Computed values

1. low-density a-InGaZnO$_{4}$ model with ρ = 5.53 g·cm⁻³, O atom (bonded to 2 In and 1 Ga; 3.37 Å from the defect) at interstitial H (charge +1; as a hydroxyl; nearest metals Zn at 2.4 Å, Ga at 2.6 Å, Ga at 2.6 Å, In at 3.1 Å and Zn at 3.2 Å): HSE06 on r2SCAN geometries (remark: such values missed their lab check; a learned potential made the glass) quadrupole coupling C_Q of ¹⁷O 5.60 MHz